Computed values

(110)-oriented SrTiO3/SrZrO3 perovskite superlattice, 1 and 3 cation planes in turn, stress-free by GGA-PBEsol (remark: not checked against measurements) → energy of formation from the perovskites, 0.25 SrTiO3 + 0.75 SrZrO3 52.1 meV per formula unit